Simulation summary

| Compound | Space group | Case | Method | Remark | Result |
|---|---|---|---|---|---|
| the C40 VSi2(0001) / 7 atomic planes of N-terminated rock-salt TiN(111) / C40 VSi2(0001) junction | - | listed from the bottom up, matched at 3:7:3 surface cells, strained by up to 0.6%, each crystal's close-packed rows turned from the last one's by 18° then 18° | RPBE | the same calculation in r2SCAN missed its lab check; an idealized interface; a lower structure may exist | work of adhesion between TiN and upper VSi2 2.06 J/m2 |
| gaseous ReI5 | - | name: rhenium pentaiodide | ωB97M-V without VV10//ωB97X-D3(BJ) | not checked against measurements | α_iso (static, electronic) 34.9 Å3 |
| wurtzite CoO(0001) with 5.7 bridging OH per nm² (a model of native cobalt oxide) | - | reaction O-H* + HfCl4 → O-HfCl3* + HCl, 1.40 nm² of surface per supercell | rev-vdW-DF2//r²SCAN+rVV10 | r2SCAN+rVV10 missed its lab check on barriers; other bonds change too; the products lie above the transition state; the saddle covers only an earlier part of the step; the saddle covers only part of the step; this method nearly closes the oxide's gap | saddle-point energy relative to the isolated reactants -2.06 eV |
| complexation equilibrium [Mg(H2O)6]²⁺ + F⁻ ⇌ [MgF(H2O)5]⁺ + H2O in water | - | - | ωB97M-V/C-PCM//B3LYP-D4 with no outer waters | the same calculation in ωB97M-V/SMD missed its lab check | base-10 logarithm of the binding constant K at 25 °C 16.1 |
| diamond cubic Si | Fd-3m | B on Si's site next to Zn on Si's site, charge -1, C3v symmetry, atom: the defect's B, with 3 Si as neighbours | r²SCAN | - | single-atom spring constant k_max along the stiffest direction with all other atoms clamped 15.6 eV/Å²; on-site force constant along the intermediate principal axis (all other atoms fixed) 15.5 eV/Å²; smallest eigenvalue of the on-site force-constant matrix with all other atoms held fixed 4.69 eV/Å² |
| gas-phase ligand exchange Ru(dmpd)2 + Al(CH3)3 → Ru(dmpd)(CH3) + Al(dmpd)(CH3)2 | - | dmpd: 2,4-dimethylpentadienyl | ωB97M-V//ωB97X-D3(BJ) | not checked against measurements | enthalpy change from reactants to products at 298 K 215.1 kJ/mol; Gibbs free energy of the products relative to the reactants at 100 °C and 1 bar 195.7 kJ/mol; Gibbs free energy of the products relative to the reactants at 200 °C and 1 bar 190.3 kJ/mol; Gibbs free energy of the products relative to the reactants at 300 °C and 1 bar 184.7 kJ/mol; Gibbs free energy of the products relative to the reactants at 400 °C and 1 bar 179.1 kJ/mol |
| gas-phase dissociative ionization e⁻ + B(vinyl)Cl2 → BCl2 + C2H3⁺ + 2 e⁻ | - | - | ωB97M-V//ωB97X-D3(BJ) | not checked against measurements | thermodynamic energy threshold E_thr at 0 K 13.51 eV |
| MoOCl2 adsorbed on the Mo (321) facet | - | - | rev-vdW-DF2 | this method missed its lab check on binding energies; some starts fell apart, so it may be short-lived | G_ads (harmonic), 10 Pa, 200 °C -4.82 eV; G_ads (harmonic), 10 Pa, 300 °C -4.51 eV; G_ads (harmonic), 10 Pa, 400 °C -4.21 eV |